Calculated properties

When the reaction Ru(cymene)(chd·H)* + H2 → Ru(chd·H)(H2)* + cymene (with further changes of bonds) on product state of O-H* + Ru(cymene)(chd) → O-Ru(cymene)(chd·H)* on amorphous SiO2 with 4.1 OH per nm² (1.45 nm² slab cell, gas phase at 10 Pa) is calculated with transition-state theory on HSE06-D3(BJ)//r2SCAN+rVV10 (remark: not checked against measurements; a lower path may exist; one patch of a glass that a learned potential made; the precursor's own reaction is doubtful; the saddle covers only part of the step; the slab has a lower form; with estimated vibrations), the Arrhenius activation energy referenced to the adsorbed state at 250 °C is 1.25 eV, the log10 of the rate constant from the adsorbed state in s⁻¹ at 250 °C is -0.4 and the log10 of the fraction of impinging molecules that react at 250 °C is -11.9. When the reaction Ru(EtCp)(NC4H4) → C11H12NRu* + H* (by C-H scission; Ru(EtCp)(NC4H4) = (ethylcyclopentadienyl)(pyrrolyl)ruthenium) at a full inhibitor layer of aniline (bound by aniline → C6H6N* + ½ H2; 5.4 per nm²), less one molecule per cell, on clean Cu(111) (1.48 nm² slab cell, gas phase at 10 Pa) is calculated with transition-state theory on optB88-vdW//r2SCAN+rVV10 (remark: not checked against measurements; the top may be a constrained point on the way into the layer; with estimated vibrations), the Arrhenius activation energy referenced to the adsorbed state at 250 °C is 2.28 eV, the log10 of the rate constant from the adsorbed state in s⁻¹ at 250 °C is -8.3, the common logarithm of the rate coefficient for the reverse process (per second) at 250 °C is 8.0 and the log10 of the fraction of impinging molecules that react at 250 °C is -19.9. We ran transition-state theory on HSE06-D3(BJ)//r2SCAN+rVV10 on the reaction O-H* + HfCl4 → O-HfCl3* + HCl at a full inhibitor layer of trichloro(propyl)silane (bound by Si(nPr)Cl3 + H* → SiC3H7Cl2* + HCl; 2.5 per nm²), less one molecule per cell, on amorphous HfO2 with 6.7 OH per nm² (1.19 nm² cell, gas at 10 Pa) (remark: not checked against measurements; one patch of a glass that a learned potential made; with estimated vibrations) and found that its Arrhenius activation energy referenced to the adsorbed state at 250 °C is 0.98 eV, its log10 of the rate constant from the adsorbed state in s⁻¹ at 250 °C is 3.7, its common logarithm of the rate coefficient for the reverse process (per second) at 250 °C is 8.2, its activation energy from the local Arrhenius slope for gaseous product desorption at 250 °C is 0.23 eV, its log10(k_des/s⁻¹) of the gaseous product at 250 °C is 12.0 and its log10 of the fraction of impinging molecules that react at 250 °C is 0.0. We ran transition-state theory on rev-vdW-DF2//r2SCAN+rVV10 on the reaction Ru(tmm)(CO)3 → Ru(tmm)(CO)2* + CO* (Ru(tmm)(CO)3 = tricarbonyl(trimethylenemethane)ruthenium) at a full inhibitor layer of pinacolborane (bound by HBpin → HBpin*; 2.2 per nm²), less one molecule per cell, on bare TiN(100) surface (1.78 nm² slab cell, gas phase at 10 Pa) (remark: not checked against measurements; an unconfirmed saddle; its electronic state is in doubt; the inhibitors move aside, over an unknown barrier; with estimated vibrations) and found that its Arrhenius activation energy referenced to the adsorbed state at 250 °C is 0.64 eV, its log10 of the rate constant from the adsorbed state in s⁻¹ at 250 °C is 6.9, its common logarithm of the rate coefficient for the reverse process (per second) at 250 °C is 3.1 and its log10(r_fwd / s⁻¹) per site at 250 °C, reverse reaction neglected is 1.4.